DFT results

Within rev-vdW-DF2, a free-standing 2D crystal of Au2SbF8 (C2/m) (2-layer slab) is found to have a density of states within about 0.2 eV of the Fermi level of 0.057 states/eV per atom.

Within SCAN+rVV10, a (110) thin film of ZrTiCoPd (approximately 8 Å thick, indexed in the unit cell of the ordered structure) is found to have a density of states within about 0.2 eV of the Fermi level of 0.798 states/eV per atom.

Within r2SCAN meta-GGA, a (110)-oriented SrSc4Ni5 surface (P4/mmm) (9.0 Å thick film) is found to have a density of states within about 0.2 eV of the Fermi level of 0.652 states/eV per atom.

Within DFT (PBEsol), a (110)-oriented MgLaCuZn surface (F-43m) (12.2 Å thick film) is found to have a density of states within about 0.2 eV of the Fermi level of 0.608 states/eV per atom.

A (100) thin film of Sc3SiN (roughly 9 angstroms thick, using the ordered phase's crystallographic axes, outermost scandium atoms replaced by indium) was studied in optB88-vdW, where its density of states within about 0.2 eV of the Fermi level equals 0.538 states/eV per atom.

Within v2-sregTM, Ca2AgIn (Fm-3m) is found to have a density of states within about 0.2 eV of the Fermi level of 0.634 states/eV per atom and a mean Fermi velocity of 6.535 10⁵ m/s.

La2C2O (C2/c) was studied in r2SCAN meta-GGA, where its density of states within about 0.2 eV of the Fermi level equals 0.361 states/eV per atom, its shear modulus (Hill average) equals 28.50 GPa, its Young's modulus (Hill average) equals 76.22 GPa, its Poisson's ratio (Hill average) equals 0.337, its longitudinal speed of sound in a polycrystal equals 4.587 km/s and its transverse speed of sound in a polycrystal equals 2.272 km/s.

The (010) surface of Ti3V (Cmcm) (8.4 Å film) was studied in r2SCAN meta-GGA, where its density of states within about 0.2 eV of the Fermi level equals 1.187 states/eV per atom.

Within WC, the (100) surface of Sr2Pd2Ag (P4/mbm) (11.1 Å film) is found to have a density of states within about 0.2 eV of the Fermi level of 0.357 states/eV per atom.

Within BEEF-vdW, Ir3Rh (I4/mmm) is found to have a density of states within about 0.2 eV of the Fermi level of 1.046 states/eV per atom.

Within HSE06 hybrid DFT, a (11-20)-oriented Ag3Al surface (P-6m2) (8.7 Å thick film) is found to have a density of states within about 0.2 eV of the Fermi level of 0.274 states/eV per atom.

Within HSE06 hybrid DFT, the (111) surface of L12 YPd3 (Pm-3m) (7.0 Å film) is found to have a density of states within about 0.2 eV of the Fermi level of 0.247 states/eV per atom.

Within DFT (PBEsol), a (110)-oriented MoRh3Al2 surface (P4/mmm) (8.1 Å thick film) is found to have a density of states within about 0.2 eV of the Fermi level of 0.625 states/eV per atom.

a (110)-oriented La4Ir2Rh surface (C2/m) (12.2 Å thick film) was studied in HSE12s, where its density of states within about 0.2 eV of the Fermi level equals 0.606 states/eV per atom.

Within DFT-LDA, a free-standing 2D crystal of CoSeBr (Pmmn) (1L) is found to have a density of states within about 0.2 eV of the Fermi level of 0.402 states/eV per atom and a largest spin moment on one atom of 0.000 μB.

a (110)-oriented PuRu surface (Pm-3m) (14.1 Å thick film) was studied in DFT (PBEsol) (remark: doubtful), where its density of states within about 0.2 eV of the Fermi level equals 2.691 states/eV per atom, its spin polarisation near the Fermi level equals 76.54 % and its largest spin moment on one atom equals 4.807 μB.

Within rVV10, a (101)-oriented Ni2TlSe2 surface (I4/mmm) (11.0 Å thick film) is found to have a density of states within about 0.2 eV of the Fermi level of 0.874 states/eV per atom.

Fe5Co4Ge (C2/m) was studied in DFT (PBEsol) (remark: doubtful: two programs disagree under PBEsol), where its density of states within about 0.2 eV of the Fermi level equals 0.612 states/eV per atom.

A free-standing 2D crystal of Zr3TaSe8 (C2/m) (2-layer slab) was studied in r2SCAN+D3(BJ), where its density of states within about 0.2 eV of the Fermi level equals 0.304 states/eV per atom.

a (010)-oriented CaY3Bi4 surface (P2/c) (8.8 Å thick film) was studied in DFT (PBEsol), where its density of states within about 0.2 eV of the Fermi level equals 0.422 states/eV per atom.

BaZn2Sb2 (P-3m1) was studied in DFT (PBEsol), where its density of states within about 0.2 eV of the Fermi level equals 0.051 states/eV per atom.

Rh4Co (I4/m) was studied in HISS, where its density of states within about 0.2 eV of the Fermi level equals 0.585 states/eV per atom, its spin polarisation near the Fermi level equals -10.30 % and its largest spin moment on one atom equals 2.536 μB.

The (010) surface of Ti5WGe2Si2 (Cmmm) (6.5 Å film) was studied in HSE06 hybrid DFT, where its density of states within about 0.2 eV of the Fermi level equals 0.473 states/eV per atom.

a (311)-oriented L12 Pt3Ag surface (4.8 Å thick film) was studied in r2SCAN+SOC, where its density of states within about 0.2 eV of the Fermi level equals 1.075 states/eV per atom.

A (10-10) thin film of ZrNi2Si (approximately 10 Å thick, indexed in the unit cell of the ordered structure) was studied in HSE06 hybrid DFT, where its density of states within about 0.2 eV of the Fermi level equals 0.471 states/eV per atom.

The (110) surface of Sc2IrAl (P4/mmm) (7.0 Å film) was studied in DFT (PBEsol), where its density of states within about 0.2 eV of the Fermi level equals 0.665 states/eV per atom.

BaCa4Zn (P4/mmm) was studied in r2SCAN meta-GGA, where its density of states within about 0.2 eV of the Fermi level equals 1.231 states/eV per atom.

Zr3TiAs4 (P3m1) was studied in MVS, where its density of states within about 0.2 eV of the Fermi level equals 0.359 states/eV per atom.

a (100)-oriented BaWFeP2 surface (I-4m2) (5.8 Å thick film) was studied in DFT-LDA, where its density of states within about 0.2 eV of the Fermi level equals 0.812 states/eV per atom, its spin polarisation near the Fermi level equals -38.19 % and its largest spin moment on one atom equals 1.910 μB.

Within DFT (PBEsol), a (010) thin film of Y3Si (≈14 Å thick, Y → La substitution at the outermost Y sites) is found to have a density of states within about 0.2 eV of the Fermi level of 1.304 states/eV per atom.

Within HISS, a (010)-oriented Ca3Zn2Ge4 surface (C2/m) (4.2 Å thick film) is found to have a density of states within about 0.2 eV of the Fermi level of 0.243 states/eV per atom.

A (010) film of InBi (about 8 Å thick (on the ordered crystal's own axes), with Al for the outermost In) was studied in TASK (remark: doubtful: the run may have ended in a false, metastable or unconverged electronic or spin state), where its density of states within about 0.2 eV of the Fermi level equals 0.475 states/eV per atom.